DFT results

Compound	Symmetry	Case	Functional	Remark	Result
Al₃NP₂	P3m1	-	PBEsol	-	min. optical phonon freq. at Γ (imag. as negative) 86.39 cm^-1
TaV₅Rh₂ intermetallic	P-4m2	biaxially strained by +2% in the (001) plane	PBEsol	-	ΔE vs. the undeformed cell 15.63 meV atom⁻¹; mean in-plane normal stress in the tension-positive convention 9.041 GPa
strontium magnesium lithium arsenide (Sr₃Mg₂Li₂As₄)	P-3m1	-	r2SCAN+rVV10	-	formation enthalpy -1.19 eV atom⁻¹
C₇H₆FN₃O₄S₂	P1	biaxially strained by +1.2% in the (001) plane	HSE06+D3	-	maximum first-shell N–neighbour separation r_max 1.295 Å
cobalt copper arsenide (CoCuAs)	P4/nmm	-	PBEsol+SOC	-	magnetic moment 0.09 μ_B/atom
Rh₄NiAl₅ intermetallic	P4/mmm	-	PBEsol	without LO-TO splitting	highest Γ-point phonon frequency 409 cm^-1
rock-salt TaC	-	biaxially strained by -2.4% in the (111) plane	LAK	-	density of states within about 0.2 eV of the Fermi energy 0.283 states/eV per atom; average Fermi velocity 10.54 10⁵ m/s; ΔE vs. the undeformed cell 28.84 meV atom⁻¹; mean in-plane normal stress in the tension-positive convention -17.31 GPa
Ba4PbSeI2	P2/m	-4.5% biaxial strain in the (001) plane, other dimensions held	WC	-	ΔE vs. the undeformed cell 30.95 meV atom⁻¹; mean in-plane normal stress in the tension-positive convention -2.988 GPa